{"compound": "hexagonal RbVBr3", "space_group": "P63/mmc, No. 194", "method": "PBEsol with ACBN0's U's", "theoretical E_g (ACBN0) [eV]": 3.06}